Calculated properties

Calculations on NiPt2Cu in No. 166 with r2SCAN yield an average QTAIM charge of Ni of 0.42 e, an average QTAIM charge of Pt of -0.36 e and an average QTAIM charge of Cu of 0.31 e.
Calculations on Ag2AlTe3 in No. 9 with r2SCAN+rVV10 yield an average QTAIM charge of Ag of 0.14 e, an average QTAIM charge of Al of 1.97 e and an average QTAIM charge of Te of -0.75 e.
Calculations on KSn2VCl8 in P-1 with r2SCAN+U+rVV10 yield an average QTAIM charge of K of 0.88 e, an average QTAIM charge of Sn of 1.34 e, an average QTAIM charge of V of 1.76 e and an average QTAIM charge of Cl of -0.67 e.
Calculations on SrHf(AsO4)2 in No. 147 with r2SCAN yield an average QTAIM charge of Sr of 1.71 e, an average QTAIM charge of Hf of 2.82 e, an average QTAIM charge of As of 2.89 e and an average QTAIM charge of O of -1.29 e.
With r2SCAN, we obtain for Na2LaReN4 in No. 31 an average QTAIM charge of Na of 0.85 e, an average QTAIM charge of La of 1.96 e, an average QTAIM charge of Re of 2.24 e and an average QTAIM charge of N of -1.48 e.
Calculations on Ba6Zn2Ga in No. 71 with r2SCAN yield an average QTAIM charge of Ba of 0.83 e, an average QTAIM charge of Zn of -1.29 e and an average QTAIM charge of Ga of -2.00 e.
Calculations on SbN2H6F5 in Pnma with r2SCAN+rVV10 yield an average QTAIM charge of Sb of 2.23 e, an average QTAIM charge of N of -0.83 e, an average QTAIM charge of H of 0.55 e and an average QTAIM charge of F of -0.78 e.
Calculations on Sr3CaF8 in No. 139 with r2SCAN yield an average QTAIM charge of Sr of 1.72 e, an average QTAIM charge of Ca of 1.71 e and an average QTAIM charge of F of -0.86 e.
With r2SCAN, we obtain for LaAlF6 in R-3m an average QTAIM charge of La of 2.46 e, an average QTAIM charge of Al of 2.64 e and an average QTAIM charge of F of -0.85 e.
With r2SCAN+rVV10, we obtain for Sc2InTe4 in No. 63 an average QTAIM charge of Sc of 1.68 e, an average QTAIM charge of In of 0.76 e and an average QTAIM charge of Te of -1.03 e.
Calculations on C8H8Cl2CoN2S2 in No. 15 with r2SCAN+rVV10 yield an average QTAIM charge of N of -1.29 e, an average QTAIM charge of H of 0.29 e, an average QTAIM charge of Co of 1.03 e, an average QTAIM charge of C of 0.08 e, an average QTAIM charge of S of -0.02 e and an average QTAIM charge of Cl of -0.67 e.
Calculations on Na3Y2PuSe6 in No. 12 with r2SCAN+rVV10 yield an average QTAIM charge of Na of 0.86 e, an average QTAIM charge of Y of 1.97 e, an average QTAIM charge of Pu of 1.73 e and an average QTAIM charge of Se of -1.37 e.
With r2SCAN, we obtain for AcMgH5 in No. 63 an average QTAIM charge of Ac of 2.02 e, an average QTAIM charge of Mg of 1.68 e and an average QTAIM charge of H of -0.74 e.
Calculations on Sr2BiPtO6 in C2/m with r2SCAN yield an average QTAIM charge of Sr of 1.63 e, an average QTAIM charge of Bi of 2.48 e, an average QTAIM charge of Pt of 1.16 e and an average QTAIM charge of O of -1.15 e.
Calculations on La2YGe2 in No. 127 with r2SCAN yield an average QTAIM charge of La of 1.29 e, an average QTAIM charge of Y of 1.19 e and an average QTAIM charge of Ge of -1.88 e.
With r2SCAN, we obtain for HP-LaPtSn an average QTAIM charge of La of 1.52 e, an average QTAIM charge of Pt of -1.52 e and an average QTAIM charge of Sn of 0.00 e.
Calculations on SrTe3 in No. 62 with r2SCAN+rVV10 yield an average QTAIM charge of Sr of 1.47 e and an average QTAIM charge of Te of -0.49 e.
With r2SCAN, we obtain for Zr3Se in I-4 an average QTAIM charge of Zr of 0.56 e and an average QTAIM charge of Se of -1.67 e.
With r2SCAN, we obtain for Y2Ni3Si in No. 194 an average QTAIM charge of Y of 1.52 e, an average QTAIM charge of Ni of -0.78 e and an average QTAIM charge of Si of -0.68 e.
With r2SCAN, we obtain for Cs5Au2Br in No. 63 an average QTAIM charge of Cs of 0.57 e, an average QTAIM charge of Au of -0.99 e and an average QTAIM charge of Br of -0.89 e.
Calculations on Cs2LiCuCl6 in I4/mmm with r2SCAN+rVV10 yield an average QTAIM charge of Cs of 0.87 e, an average QTAIM charge of Li of 0.91 e, an average QTAIM charge of Cu of 1.04 e and an average QTAIM charge of Cl of -0.62 e.
With r2SCAN, we obtain for YNbRu2 in No. 123 an average QTAIM charge of Y of 1.50 e, an average QTAIM charge of Nb of 1.25 e and an average QTAIM charge of Ru of -1.37 e.
With r2SCAN, we obtain for RhPd4Ag in Fddd an average QTAIM charge of Rh of 0.10 e, an average QTAIM charge of Pd of -0.06 e and an average QTAIM charge of Ag of 0.14 e.
Calculations on Ge2Se3S in No. 8 with r2SCAN+rVV10 yield an average QTAIM charge of Ge of 1.14 e, an average QTAIM charge of Se of -0.52 e and an average QTAIM charge of S of -0.73 e.